wurtzite zinc monoxide, pair made of the oxygen vacancy and substitutional copper on the zinc site, charge 0, spin 1/2, about Cs symmetry, nucleus: Zn with 4 O at 1.96 to 2.00 Å, 3.19 Å from the atom with the most spin | r²SCAN on HSE06 geometries (remark: this charge is never the stable one) | C_Q(⁶⁷Zn): 4.39 MHz | atomic spin population (Voronoi partitioning): 0.003 electrons